Calculated properties

PBE0 run on (11-20) 4H-ZnS surface (space group P6_3mc, hexagonal), 5.7 Å thick layer finished: calculated lowest direct bandgap = 4.605 eV [measured: bulk ZnS (4H, P63mc): band gap = 3.85 eV]